Simulation summary

Task: estimate the r2SCAN meta-GGA result for AlNOSr in #29.
Answer: specific heat capacity at constant volume c_V (T = 298 K) 0.513 J/g·K

Task: estimate the r2SCAN and HSE06 result for Li2MnS4Sn in #7.
Answer: elastic constant C11 69.6 GPa, elastic constant C12 25.8 GPa, elastic constant C13 24.5 GPa, elastic constant C22 64.6 GPa, elastic constant C23 30.8 GPa and elastic constant C33 56.3 GPa